- pristine m-ZrO2(-111), ordered monolayer of the amine C18H39N (R-NH2 → RNH2*, R = octadecyl), 2.25 molecules per nm², 1 per cell: rev-vdW-DF2 (remark: this kind of calculation missed its lab check) monolayer thickness (from the uncoated surface's top atom to the molecules', not counting H) 10.5 Å
- pseudomorphic Ir on the bare W-face of WC(0001), 1 monolayer: r2SCAN+rVV10 work function 4.30 eV, shortest distance from the first layer to substrate W 2.63 Å, Bader charge per atom of the first layer -0.54 e, magnitude of the top layer's Hirshfeld spin moment per atom 0.00 μB, top layer's d-band centre relative to the Fermi level -2.21 eV
- OH-terminated m-HfO2(-111) (terminal OH: 2.3 nm⁻², bridging OH: 2.3 nm⁻²), surface O atom (bonded to 3 Hf, and to Cl of the adsorbate; 1.1 Å below the adsorbate-free surface's top heavy atom) beside intact adsorbed ClF3, coverage 0.76 per nm²: r2SCAN+rVV10 (remark: partly dissociated, with a bond stretched by over 18%; at best metastable, as a reacted form is lower) shortest bond length O-Hf 2.24 Å, longest bond length O-Hf 2.37 Å, bond length O-Cl (to the adsorbate) 1.85 Å
- gaseous Ti(NHMe)(OMe)3, name: trimethoxo(methylamido)titanium: binary-encounter-Bethe (BEB) theory on Hartree-Fock orbitals with an ωB97M-V threshold (remark: not checked against measurements; Hartree-Fock's electronic state may differ from DFT's) electron-impact ionization rate coefficient (Maxwellian electrons, kT = 2 eV) 4.4e-16 m³/s, electron-impact ionization rate coefficient (Maxwellian electrons, kT = 3 eV) 3.4e-15 m³/s, electron-impact ionization rate coefficient (Maxwellian electrons, kT = 5 eV) 2.3e-14 m³/s, electron-impact ionization rate coefficient (Maxwellian electrons, kT = 10 eV) 1.3e-13 m³/s
- gas-phase reaction B(CH2tBu)Cl2 → BCl2 + CH2tBu: ωB97M(2)//PBE0-D3(BJ) (remark: not checked against measurements) bond dissociation enthalpy at 298 K 436.0 kJ/mol
- bare Cu(111), O atom (bonded to H and C) of intact adsorbed tBuCOOH, coverage 1.14 per nm²: r2SCAN ΔSCF on r2SCAN+rVV10 geometries (remark: its lab check passed, but had no case like this) core-level O 1s binding energy (from the Fermi level, calibrated to one measured line) 533.53 eV
- (Y_Zr, V_O) defect pair at the 180° domain wall parallel to (100) in the polar orthorhombic Pca2₁ phase of ZrO2, with the tetragonal pattern reversed and the polar layers in register, charge +1, defect at (0, 0, 0) and (0.25, -0.25, 0.25) of the non-polar parent's cell, 3-fold O site, one defect per 51 Å² of wall: HSE06 on r2SCAN+rVV10 geometries (remark: not checked against measurements; the defect changes its form as the wall passes; a layer can be half reversed, so the wall's places are only nominal; the wall slides freely from some places; the wall is held partway through a step, so it depends on the defects' spacing; uncorrected for its images' field, which can attract the wall) binding energy to the wall (positive if they attract) 1.395 eV
- Hf0.5Zr0.5O2 (polar orthorhombic, No. 29) doped with Ca and W on 6.25% and 6.25% of the cation sites respectively, stress-free, one quasi-random Hf14Zr14Ca2W2O64 cell: r2SCAN+rVV10 mean static permittivity (at fixed strain) 24.4, static permittivity along the long axis a (at fixed strain) 21.1, static permittivity along b (at fixed strain) 26.5, static permittivity along the polar axis c (at fixed strain) 25.5
- the reaction CH3NCH2* → CH3NCH* + H* on Si-terminated HfSi(210) (axes b < c < a): optB88-vdW//rev-vdW-DF2 (remark: the same calculation in rev-vdW-DF2 missed its lab check) activation barrier from the adsorbed reactant 0.58 eV, energy of the transition state relative to the gas-phase reactant -1.06 eV
- the gas-phase dissociative electron attachment e⁻ + GeEt → Ge⁻ + C2H5: CCSD(T)//ωB97X-D3(BJ) (remark: not checked against measurements) thermochemical threshold energy at 0 K 1.14 eV
- CrSi2-type NbGe2, r2SCAN structure: DFT (PBEsol) product ρλ of resistivity and mean free path (constant mean free path, along a) 17.2 ×10⁻¹⁶ Ω m², product ρλ of resistivity and mean free path (constant mean free path, along c) 18.2 ×10⁻¹⁶ Ω m², product ρλ of resistivity and mean free path (constant mean free path, from the conductivity's mean over directions) 17.5 ×10⁻¹⁶ Ω m²
- t-ZrO2:Mg (P42/nmc) with 6.25% Mg on the cation sublattice and 3.12% charge-compensating V_O on the O sublattice, stress-free, one quasi-random Zr30Mg2O62 cell: HSE06 on r2SCAN+rVV10 geometries (remark: not checked against measurements) theoretical band gap (counting any defect levels) 5.7 eV